Computed values

DFT-HSE06 gives a (001) thin film of TiPd2 (~9 Å thick, outermost Pd replaced by Au) an electronic density of states near the Fermi level (within about 0.2 eV) of 0.683 states/eV per atom.